Simulation summary

TaPd7 [I4/mmm]; r2SCAN; calculated bandgap: 0.0 eV
Ti2NbZn [Fm-3m, #225], (110) facet; r2SCAN; E_surf: 2.0 J m-2
NaYSe2 [R-3m, #166]; r2SCAN+rVV10; G-modulus: 30 GPa; tensile modulus: 73 GPa
Ca5Sb2Te2 [Cmce]; r2SCANh; net magnetic moment μ: 0.0 μB/atom
Sb16Se21S3 [P-1, #2], Sr atom occupying a Sb lattice site; r2SCAN+rVV10, against HSE06's band edges; donor ionization energy ΔED from the conduction band edge: 1.19 eV; EA − EV: 0.28 eV; min(ET − EV, EC − ET) for the deepest defect level: 0.28 eV
BaGaF5 [P2_12_12_1, #19]; DD-RSH-CAM with spin-orbit coupling; calculated bandgap: 12.4 eV
RbSc3Se4 [P6_3/mmc, #194]; r2SCAN+rVV10; V/N: 23 Å³/atom
Cu3AsS4 [Pmn2_1, #31]; r2SCAN; crystal density: 4.52 g/cm^3; formation energy ΔEcp relative to the most competing phases: 24 meV atom⁻¹; atomization energy per atom: 3.58 eV atom⁻¹; vs experimental value: density 4.44 g/cm³ (enargite)
VCoAl [Cmcm, #63]; r2SCAN; E_f: -0.4 eV atom⁻¹
VO2 [C2, #5], (010) facet; r2SCAN; vacuum work function: 5.0 eV; vs experimental value: VO2 (P21/c): work function 4.81 eV
NaGe3P3 [Pmc2_1, #26]; r2SCAN; E_f: -0.2 eV atom⁻¹
trirutile Cr2WO6, (110) facet; r2SCAN+U (remark: with the NH3 split); adsorption energy for NH3 bound to a cationic metal or metalloid centre: -2.13 eV